{"formula": "2H-MoTe2", "sg": "P63/mmc", "case": "C on Te's site", "xc": "r2SCAN+rVV10", "Q_Bader(C), q = 0 [e]": -1.05, "Q_Bader(C), q = -1 [e]": -1.08}
{"formula": "CaF2", "sg": "Fm-3m", "case": "interstitial C", "xc": "r2SCAN", "Q_Bader(C), q = +2 [e]": 1.15, "Q_Bader(C), q = +1 [e]": 0.51, "Q_Bader(C), q = 0 [e]": -0.09, "Q_Bader(C), q = -1 [e]": -0.73, "Q_Bader(C), q = -2 [e]": -1.29, "Q_Bader(C), q = -3 [e]": -1.77}
{"formula": "Al₇BN₈", "sg": "#8", "case": "carbon at the nitrogen position, ordered alloy structure, 2a position with a local environment of 1 B and 3 Al, site–neighbour distances averaging 1.83 Å", "xc": "r2SCAN", "Q_Bader(C), q = +3 [e]": -0.65, "Q_Bader(C), q = +2 [e]": -1.45, "Q_Bader(C), q = 0 [e]": -2.42, "Q_Bader(C), q = -1 [e]": -2.97}
{"formula": "1T-HfS₂", "case": "carbon interstitial defect", "xc": "r2SCAN+rVV10", "remark": "this charge state isn't settled", "Q_Bader(C), q = 0 [e]": -1.38}
{"formula": "2H-WS2", "sg": "P63/mmc", "case": "interstitial C", "xc": "r2SCAN+rVV10", "remark": "this charge state isn't settled", "Q_Bader(C), q = 0 [e]": -1.13}
{"formula": "C_N in a stack of (010)-oriented m-HfO₂ between (001)-oriented TiN electrodes", "case": "electrode termination layer at interface 1, number of Ti neighbours = 5, sheet density 9.4×10¹³/cm²", "xc": "PBEsol", "remark": "one site in one model", "Bader charge of the C atom [e]": -1.66}
{"formula": "BN", "sg": "#216", "case": "carbon at the boron position", "xc": "r2SCAN", "Q_Bader(C), q = +1 [e]": 1.11, "Q_Bader(C), q = 0 [e]": 0.93, "Q_Bader(C), q = -1 [e]": 0.41}
{"formula": "alpha-GeTe", "case": "carbon interstitial defect", "xc": "r2SCAN+rVV10", "Q_Bader(C), q = -2 [e]": -1.41}
{"formula": "2H-MoSe₂", "case": "carbon at the molybdenum position", "xc": "r2SCAN+rVV10", "remark": "this charge state isn't settled", "Q_Bader(C), q = 0 [e]": -0.76}
{"formula": "alpha-AlF3", "sg": "R-3c", "case": "interstitial C", "xc": "r2SCAN", "Q_Bader(C), q = +2 [e]": 1.23, "Q_Bader(C), q = +1 [e]": 0.59, "Q_Bader(C), q = 0 [e]": -0.14, "Q_Bader(C), q = -1 [e]": -0.87, "Q_Bader(C), q = -2 [e]": -1.67}
{"formula": "GaSb-I", "case": "carbon interstitial defect", "xc": "r2SCAN+rVV10", "Q_Bader(C), q = +1 [e]": -1.25, "Q_Bader(C), q = 0 [e]": -1.36, "Q_Bader(C), q = -1 [e]": -1.37}
{"formula": "rhombohedral Bi₂Te₃", "sg": "#166", "case": "carbon at the bismuth position", "xc": "r2SCAN+rVV10", "Q_Bader(C), q = 0 [e]": -0.97, "Q_Bader(C), q = -1 [e]": -0.91}
{"formula": "cubic perovskite O₃SrTi", "case": "carbon interstitial defect", "xc": "r2SCAN", "remark": "the perfect host is probably unstable at 0 K; this charge state isn't settled", "Q_Bader(C), q = +4 [e]": 2.25, "Q_Bader(C), q = -1 [e]": -0.23, "Q_Bader(C), q = -2 [e]": -0.52}
{"formula": "zinc-blende GaP", "case": "carbon at the gallium position", "xc": "r2SCAN", "Q_Bader(C), q = +1 [e]": -0.97, "Q_Bader(C), q = 0 [e]": -1.37, "Q_Bader(C), q = -1 [e]": -1.73, "Q_Bader(C), q = -2 [e]": -1.75}
{"formula": "cubic Dy₂O₃", "case": "carbon at the oxygen position", "xc": "r2SCAN", "Q_Bader(C), q = +4 [e]": 1.08, "Q_Bader(C), q = +3 [e]": 0.41, "Q_Bader(C), q = +2 [e]": -0.15, "Q_Bader(C), q = 0 [e]": -1.28, "Q_Bader(C), q = -1 [e]": -1.70, "Q_Bader(C), q = -2 [e]": -2.07}
{"formula": "ZrO2", "sg": "P42/nmc", "case": "interstitial C", "xc": "r2SCAN", "Q_Bader(C), q = +4 [e]": 2.04, "Q_Bader(C), q = +2 [e]": 1.22, "Q_Bader(C), q = 0 [e]": 0.05}
{"formula": "romarchite (OSn)", "case": "carbon interstitial defect", "xc": "r2SCAN+rVV10", "remark": "this charge state isn't settled", "Q_Bader(C), q = +2 [e]": 1.23}
{"formula": "wurtzite BeO", "case": "carbon at the oxygen position", "xc": "r2SCAN", "remark": "this charge state isn't settled", "Q_Bader(C), q = -2 [e]": -3.21}
{"formula": "wurtzite InN", "sg": "#186", "case": "carbon interstitial defect", "xc": "r2SCAN", "Q_Bader(C), q = +4 [e]": 1.56}
{"formula": "C_O in an amorphous-Ta₂O₅ stack between TiN(001) electrodes carrying 5.2×10¹⁴ additional O per cm²", "case": "site in the electrode's interface layer (interface 1), CN(Ta) = 1, CN(Ti) = 1, 8.6×10¹³ cm⁻²", "xc": "HSE06", "remark": "one site in one model; the defect moves or rebonds away from this site", "Bader charge of the C atom [e]": -0.89}
{"formula": "interstitial C in a stack of amorphous SiO2 between Mo(110) electrodes with 1.8 more O per nm²", "case": "in the electrode's outer plane at interface 1, 8.9×10¹³ per cm²", "xc": "LAK", "remark": "one site in one model", "Bader charge of the C atom [e]": -1.53}
{"formula": "tetragonal perovskite BaO₃Ti", "case": "carbon at the barium position", "xc": "r2SCAN", "remark": "the perfect host is probably unstable at 0 K", "Q_Bader(C), q = +2 [e]": 2.30, "Q_Bader(C), q = 0 [e]": 1.14}
{"formula": "H-covered GaN(0001)-2×2 with N adatoms", "case": "neutral C atom on N's site, 1.05 nm² cell", "xc": "r2SCAN+rVV10", "remark": "includes a rearrangement of the surface; the polar slab has an unscreened field", "Bader charge of the C atom (in an adatom's place) [e]": -0.86}
{"formula": "C adatom on free-standing monolayer phosphorene", "xc": "HSE06", "remark": "the same atoms are lower as another defect; such sites, shapes and spins missed their lab check", "net Bader charge of C in the 0 charge state [e]": -1.98, "total spin magnetization for charge state -1 [μ_B]": 1, "separation between the C atom and its closest neighbour, P, for q = -1 [Å]": 1.76, "out-of-plane height of C above the monolayer's outer atomic plane in the -1 charge state [Å]": 0.07, "net Bader charge of C in the -1 charge state [e]": -1.96}